First-principles data

HoMgSn [I4/mmm] by phonons alone in r2SCAN, at 300 K => electron λ_mfp (300 K, r2SCAN) 11.7 nm
CaThAl4C4 [P-3m1] by phonons alone in r2SCAN, at 300 K => electron λ_mfp (300 K, r2SCAN) 8.0 nm